Compound & Space group & Case & Functional & Result \\
\hline
Ni2MgNd2 & P4/mbm & (310) facet, no spin & r²SCAN & work function Φ 3.2 eV \\
CuSbS & Pnma & - & r2SCAN+rVV10 & crystallographic density D_x 5.44 g/cm³; decomposition energy ΔE_d (compound minus competing phases) 49 meV/atom; cohesion energy 3.53 eV per atom; electronic density of states at the Fermi level N(E_F) 0.02 per eV per atom \\